r2SCAN gives In<sub>2</sub>CrAlO<sub>6</sub> (R3) a lattice constant a of 5.199 Å and a lattice constant c of 13.55 Å.